Calculated properties

With ωB97X-D3(BJ), we obtain for the gas-phase reaction of Hf(N(CH3)2)4 with SiH2Cl2 to form Hf(N(CH3)2)3(SiHCl2) and HN(CH3)2 a Hf-Si distance (new bond in the first product) of 2.73 Å, a Hf-Si Mayer bond order (new bond in the first product) of 0.83, a Hirshfeld charge on the Hf in the first product of 0.59 e, a H-N distance (new bond in the second product) of 1.01 Å and a H-N Mayer bond order (new bond in the second product) of 0.98.